Formula  Space group  System  Theory  Remark  Isotropic ¹⁷O hyperfine coupling a [MHz]  Axial ¹⁷O hyperfine coupling b (A∥ = a + 2b) [MHz]  Quadrupole coupling eQVzz/h of ¹⁷O [MHz]  Net spin on the atom (in its Voronoi cell) [electrons]
monoclinic hafnium(IV) oxide  P2<sub>1</sub>/c, #14  F<sub>i</sub>–S<sub>O</sub> center, charge 0, spin 1/2, on the O site with 3 Hf at a mean 2.08 Å, about C1 symmetry, nucleus: O with 3 Hf at 2.11 to 2.14 Å and 1 S at 2.24 Å, 2.24 Å from the atom with the most spin  PBEsol on HSE06 geometries  this charge is never the stable one  -68.9  -37.9  -2.63  0.236